At the RPBE level, an ordered alloy with As on 1 of 16 W sites in W (Im-3m) (neutral W15As cell of symmetry Pm-3m) shows a mean lattice constant a (of the host's cell) of 3.191 Å.